Calculated properties

| compound | symmetry | theory | remark | result |
|---|---|---|---|---|
| Mg2Zr3In3 | C222, #21 | r²SCAN | - | mean distance from In to its 12 nearest neighbours 3.183 Å |
| ordered Al0.375In0.625 | Amm2, #38 | GGA-PBEsol | - | mean distance from In to its 12 nearest neighbours 3.173 Å |
| Mn2Fe2InGa3 | Fmmm, #69 | GGA-PBEsol | not the ground state | mean distance from In to its 12 nearest neighbours 2.665 Å |
| Pd10CdIn | C2/m, #12 | r²SCAN | - | mean distance from In to its 12 nearest neighbours 2.809 Å; mean distance from Cd to its 12 nearest neighbours 2.813 Å |
| ordered Pt5In0.5Ga0.5 | C2/m, #12 | r²SCAN | - | mean distance from In to its 12 nearest neighbours 2.805 Å; mean distance from Ga to its 12 nearest neighbours 2.776 Å |
| Zr2Zn2AlIn3 | Fmmm, #69 | r²SCAN | - | mean distance from In to its 12 nearest neighbours 3.005 Å |